ScSb3S6 [R-3] was studied in LDA, where its calculated energy band gap equals 1.39 eV.

Within LDA, Ba2CaSiO [C2/m] is found to have a calculated energy band gap of 0.00 eV.

TaNbC [P31m] was studied in optB86b-vdW, where its calculated energy band gap equals 0.00 eV.

ZnCd3S3Se [P3m1] (P = 1 GPa) was studied in PBEsol, where its calculated energy band gap equals 0.69 eV.